Simulation summary

BeAl10O16 (R3m, rhombohedral) was studied in r2SCAN meta-GGA, where its G-modulus equals 118 GPa and its elastic modulus (E) equals 300 GPa.
Within Meep, on r2SCAN+rVV10 with the gap of HSE06, InSb3O6 (P21, monoclinic) is found to have an extinction ratio of the wire-grid polariser at a wavelength of 193 nm of 41.1 dB and a wire-grid transmission for the passed polarisation at 193 nm of 29 %.
Within r2SCAN meta-GGA, AcAl2N3 (Cmc21) (remark: without LO-TO splitting) is found to have a highest-frequency Γ mode without LO–TO splitting of 780 cm-1.
Sc4Hf2TaWOs8 (P4/mmm) was studied in r2SCAN meta-GGA, where its bulk modulus equals 235 GPa.
Within r2SCAN meta-GGA, Ni3ZnGe2 (P6/mmm) (spin-orbit: if heavy) is found to have an electrical resistivity due to phonon scattering at 300 K in the direction of highest conductivity (r²SCAN plus any spin-orbit coupling correction) of 5.92 μΩ-cm, a r2SCAN electrical resistivity anisotropy ratio (max/min, including any SOC correction) of 6.95, a r2SCAN Ziman electron-phonon resistivity at 77 K, SOC-corrected where applicable of 2.10 μΩ-cm, a phonon-limited TCR at 300 K (r2SCAN, including any SOC correction) of 0.364 % per K, a r2SCAN Drude scattering time τ of electrons at 300 K, including any SOC correction of 13.3 fs and an unscreened plasma frequency (r2SCAN, spin-orbit corrected where applicable) of 5.16 eV.
MoSiN4 (R3m, rhombohedral) was studied in r2SCAN meta-GGA, where its magnetic moment equals 0.0 Bohr magnetons per atom.
LiIr3O8 (C2/m) was studied in r2SCAN meta-GGA, where its formation energy per atom equals -1.0 eV/atom.
The (01-13) surface of Nd3ON2 (P-3m1) was studied in r2SCAN meta-GGA, where its WF equals 2.2 eV.